Simulation summary

crystal	symmetry	case	functional	result
Ba₂Sc₈Pd₇Sb₈S₂	P4̄m2, #115	-	DFT-r2SCAN	shear modulus 39 GPa; Young's modulus 102 GPa
W₇N₉	P6₃/mcm, #193	no spin	DFT-r2SCAN	formation energy -0.5 eV per atom
Ho₂AlGe₂	Immm, #71	-	DFT-r2SCAN	shear modulus 57 GPa; Young's modulus 141 GPa
MgInAlS₄ (211) surface	Pnma, #62	-	r2SCAN+rVV10	surface energy 0.8 J/m²
CaFe₁₆Ge₇O₃₂	Cm, #8	-	r2SCAN+U	density 5.30 g/cm³; energy above competing phases 30 meV/atom; states at Fermi level 0.19 per eV per atom
magnetoplumbite-type strontium hexaaluminate	-	-	DFT-r2SCAN	depth of the self-trapped hole's level 2.35 eV; hole self-trapping energy 0.85 eV
Cs₂RaO₂	R3̄m, #166	-	DFT-HSE06	calculated band gap 2.1 eV
Zn₄B₆O₁₂S	I4̄3m, #217	-	DFT-HSE06	calculated band gap 6.5 eV
Mg₂HfSn₃I₁₄ (011) surface	P1, #1	-	DFT-r2SCAN	surface energy 0.1 J/m²
LiAgAu₂Ti₂O₆	Ama2, #40	-	DFT-r2SCAN	bulk modulus 130 GPa
Cd₂AuAlS₄ (102) surface	I4̄2m, #121	-	DFT-r2SCAN	surface energy 0.4 J/m²
Nb3IrB4	Pmmm	-	DFT-r2SCAN	density 9.74 g/cm³; energy above competing phases 52 meV/atom; cohesive energy 7.14 eV/atom; states at Fermi level 0.49 per eV per atom
Zn₂InGaAs₂Te₂	Pm, #6	-	r2SCAN+rVV10	shear modulus 30 GPa; Young's modulus 77 GPa
WMn₂Be	Fm3̄m, #225	-	DFT-PBEsol	density 11.03 g/cm³; energy above competing phases 164 meV/atom; states at Fermi level 0.66 per eV per atom
ThHfZrN₄ (131) surface	Cmc2₁, #36	-	DFT-r2SCAN	surface energy 1.5 J/m²
K₄Na₂(O₂)₃	Pbca, #61	-	derived from HSE06+D3, and from the study of self-trapping (r2SCAN, with the carrier's self-interaction removed), with any spin-orbit correction	calculated band gap, with any spin-orbit shift, less the depth of the self-trapped hole's level 1.74 eV